Crystal, Space group, Theory, σ_abs/V for a small spherical nanoparticle in water at λ = 400–700 nm [μm²/μm³], σ_abs/V for a small spherical nanoparticle in water at λ = 700–1350 nm [μm²/μm³]
LaNiPdSnSb, P4/nmm, r2SCAN, 19, 8.1